Q: What does PET-OMAD-S (machine-learned potential) give for InAl2N2Sb (Cm, No. 8) (remark: without LO-TO splitting)?
A: The highest Γ-point phonon frequency is 815 1/cm.

Task: estimate the MACE-MPA-0 (machine-learned potential) result for NbMoCu3Al3 (Pmm2) (remark: without LO-TO splitting).
Answer: highest Γ-point phonon frequency 291 1/cm

Task: estimate the SevenNet-0 (machine-learned potential) result for Ni2CuSn (Amm2, No. 38) (remark: without LO-TO splitting).
Answer: highest Γ-point phonon frequency 232 1/cm

Q: What does HSE06 hybrid DFT give for TaWIrCo5 (Amm2) (remark: without LO-TO splitting)?
A: The highest Γ-point phonon frequency is 308 1/cm.

Q: What does rVV10 give for ScBi2Se4 (R-3m, No. 166) (remark: without LO-TO splitting)?
A: The highest Γ-point phonon frequency is 247 1/cm.

Q: What does HSE06 hybrid DFT give for Li2ZnBr2I2 (P1, No. 1) (remark: without LO-TO splitting)?
A: The highest Γ-point phonon frequency is 316 1/cm.

Q: What does SevenNet-l3i5 (machine-learned potential) give for NbTi6Mo (P4/mmm) (remark: without LO-TO splitting)?
A: The highest Γ-point phonon frequency is 195 1/cm.

Q: What does DFT (PBEsol) give for Mn3Zn11 (Immm, No. 71) (remark: without LO-TO splitting)?
A: The highest Γ-point phonon frequency is 278 1/cm.